Computed values

According to r2SCAN+rVV10, the reaction O-H* + ZrCp(NMe2)3 → O-Zr(C5H5)(NMe2)2* + HNMe2 (ZrCp(NMe2)3 = (cyclopentadienyl)tris(dimethylamido)zirconium) at a full inhibitor layer of butanethiol (bound by BuSH + OH* → C4H9S* + H2O; 3.3 per nm²) on a-HfO2 (6.7 OH/nm²) (1.19 nm² supercell) (remark: not checked against measurements; a surface atom is drawn up, over an unknown barrier; from a constrained structure, not a true saddle; one patch of a glass that a learned potential made) has an energy of the transition state with respect to the separated reactants of 0.83 eV and an activation barrier from the adsorbed state of 1.64 eV.